Computed values

At the r²SCAN level, AgB₃O₅ (space group No. 33) shows an elastic stiffness constant C44 of 55.6 GPa, an elastic stiffness constant C55 of 64.7 GPa and an elastic stiffness constant C66 of 80.3 GPa. According to r²SCAN, ScSbO₃ (space group No. 160) has an elastic stiffness constant C11 of 187 GPa, an elastic stiffness constant C12 of 96.6 GPa, an elastic stiffness constant C13 of 44.0 GPa, an elastic stiffness constant C33 of 105 GPa, an elastic stiffness constant C44 of 24.9 GPa and an elastic stiffness constant C14 of -5.9 GPa. According to r2SCAN+U and HSE06, SrLaFeSnO₆ (space group No. 7) has an elastic stiffness constant C11 of 284 GPa, an elastic stiffness constant C12 of 116 GPa, an elastic stiffness constant C13 of 130 GPa, an elastic stiffness constant C22 of 255 GPa, an elastic stiffness constant C23 of 109 GPa and an elastic stiffness constant C33 of 268 GPa. According to r²SCAN, SrCaZnP₂ (space group No. 36) has an elastic stiffness constant C11 of 137 GPa, an elastic stiffness constant C12 of 29.0 GPa, an elastic stiffness constant C13 of 22.6 GPa, an elastic stiffness constant C22 of 57.1 GPa, an elastic stiffness constant C23 of 31.0 GPa and an elastic stiffness constant C33 of 69.9 GPa. According to r²SCAN, YSnF₇ (space group No. 4) has an elastic stiffness constant C11 of 65.2 GPa, an elastic stiffness constant C12 of 26.0 GPa, an elastic stiffness constant C13 of 21.9 GPa, an elastic stiffness constant C22 of 44.8 GPa, an elastic stiffness constant C23 of 14.0 GPa and an elastic stiffness constant C33 of 142 GPa. At the r2SCAN+rVV10 and r2SCAN level, KCu₂NbSe₄ (space group No. 40) shows an elastic stiffness constant C11 of 47.5 GPa, an elastic stiffness constant C12 of 14.7 GPa, an elastic stiffness constant C13 of 12.8 GPa, an elastic stiffness constant C22 of 39.7 GPa, an elastic stiffness constant C23 of 15.9 GPa and an elastic stiffness constant C33 of 79.9 GPa. At the r2SCAN and HSE06 level, Nd3MnAlS7 (space group P63) shows an elastic stiffness constant C11 of 112 GPa, an elastic stiffness constant C12 of 36.2 GPa, an elastic stiffness constant C13 of 49.2 GPa, an elastic stiffness constant C33 of 72.0 GPa and an elastic stiffness constant C44 of 40.1 GPa. According to r²SCAN, Ba₅Sc₆O₁₄ (space group No. 36) has an elastic stiffness constant C11 of 97.4 GPa, an elastic stiffness constant C12 of 46.6 GPa, an elastic stiffness constant C13 of 49.1 GPa, an elastic stiffness constant C22 of 97.9 GPa, an elastic stiffness constant C23 of 42.3 GPa and an elastic stiffness constant C33 of 105 GPa.